formula; case; method; remark; result
amorphous In-Ga-Zn oxide (In:Ga:Zn = 2:1:1); "O atom (neighbours In at 2.05 Å (which has 4 O), In at 2.07 Å (5 O), In at 2.12 Å (5 O); 2.22 Å from the defect) at an O vacancy (charge +2; the missing O was bonded to 2 In and 2 Ga; nearest metals In at 2.2 Å, In at 2.5 Å, Ga at 2.5 Å, Ga at 2.6 Å and In at 3.0 Å), 1 eV broadening, energy scale calibrated to ZnO's measured peak"; LAK with a full core hole on r²SCAN geometries; "not checked against measurements; a learned potential made the glass; includes a lasting rearrangement of the glass"; "maximum cross-section σ_max of the 1st of 3 O K-edge absorption peaks 1.23 Mb; O K-edge XANES peak height (absolute cross section, 2nd of 3 peaks) 0.56 Mb; O K-edge absorption cross section at the 3rd of 3 peaks 0.51 Mb"
diamond (carbon); C_i–B_C, charge 0, C1 but nearly Cs symmetry, local vibrational mode: the highest of 2, mainly a stretch of C-C; r2SCAN meta-GGA; -; "harmonic vibrational frequency shift on substituting ¹³C for the defect's ¹²C -46.4 cm⁻¹; ¹²C→¹³C isotope shift of the harmonic frequency for one C atom 1.25 Å from the defect's C -29.3 cm⁻¹"
hafnon (hafnium silicate); Ti_i; HSE06 hybrid DFT; "a lower state may be missing; this method missed its lab check on levels"; photoluminescence linewidth at room temperature for recombination of a conduction-band electron with the defect in charge state +3 0.71 eV
a-InGaZnO (In:Ga:Zn = 3:1:1); Ga atom (bonded to 4 O at 1.87 to 1.89 Å), defect-free, quenched sample 6; HSE06 on r²SCAN geometries; "such values missed their lab check; a learned potential made the glass"; C_Q(⁷¹Ga) -12.8 MHz